Relaxed structures from a DFT study of the aqueous cleavage of the Si-O bond of Si(OSiH3)(OH)F-OSiH3 (a cluster model of SiO2) by water (helped by H3PO4); 3 further explicit waters

They can include metastable forms and fragments. Learned potentials proposed many of the starting structures.

An intermediate (1 F, 18 H, 11 O, 1 P and 3 Si atoms, singlet), relaxed in B3LYP-D4 in a continuum of water:
34
pbc="F F F"
O -2.152 -0.063 -0.346
Si -1.244 0.508 0.923
F -1.847 2.056 0.761
O -1.738 0.307 2.479
Si -2.497 1.181 3.657
O -0.56 -1.347 1.163
Si -0.547 -2.17 2.638
O 3.09 1.396 -1.986
O 0.898 -1.112 -3
P 1.452 -1.772 -1.706
O 2.512 -2.832 -2.214
O 0.456 -2.492 -0.861
O 2.183 -0.681 -0.853
O -0.838 0.7 -2.752
O 0.718 2.621 -1.541
O 0.306 1.003 0.616
H -2.183 -1.025 -0.457
H -2.558 0.317 4.857
H -3.869 1.543 3.231
H -1.73 2.412 3.964
H -1.923 -2.456 3.089
H 0.155 -3.44 2.342
H 0.209 -1.403 3.647
H 2.289 1.976 -1.927
H 3.256 1.272 -2.934
H 0.175 -0.36 -2.886
H 3.217 -2.486 -2.791
H -0.146 -1.821 0.35
H 0.543 3.568 -1.429
H -1.403 0.449 -1.989
H 0.547 2.196 -0.665
H -0.345 1.496 -2.44
H 2.593 0.129 -1.356
H 0.981 0.328 0.42
